{"compound": "zincblende carborundum", "system": "C vacancy defect, μ_tot(q = +1) = 1 μB, μ_tot(q = 0) = 0 μB", "method": "DD-r²SCAN", "remark": "a lower electronic state was found; such barriers missed their lab check, and real ones can be far lower", "classical electron trapping barrier from configuration-coordinate potential energy curves, defect charge +1 before capture [eV]": 0.01, "Marcus barrier height for electron trapping at the defect with charge +1 [eV]": 0.01, "E_b,p (classical, CC diagram, q = 0 before capture) [eV]": 0.82, "Marcus hole-capture barrier, q = 0 [eV]": 0.67}
{"compound": "Si (elemental silicon)", "system": "defect pair of a substitutional Te atom and a substitutional Ge atom, μ_tot(q = +1) = 1 μB, μ_tot(q = 0) = 0 μB", "method": "HISS", "remark": "depends on the cell's size; from an extrapolated curve; such barriers missed their lab check, and real ones can be far lower", "classical electron trapping barrier from configuration-coordinate potential energy curves, defect charge +1 before capture [eV]": 0.32}